Ti3Pd5 in P4/mmm, (110) surface, 4.7 Å film by PBE → average DOS within approximately ±0.2 eV of the Fermi level 1.059 states/eV per atom
(010)-oriented GeSiO4 surface in Cmmm, 6.1 Å thick film by PBE → conduction band minimum below the vacuum level 5.93 eV